Formula & Case & Theory & Remark & Result \\
\hline
InSn & (010) film, about 10 Å thick ({110} on the underlying cubic axes), with Tl for the outermost In & PBEsol & doubtful & near-Fermi-level density of states (DOS, window half-width ≈ 0.2 eV) 0.540 states/eV per atom \\
ullmannite NiSbS & - & LDA & - & near-Fermi-level density of states (DOS, window half-width ≈ 0.4 eV) 0.476 states/eV per atom \\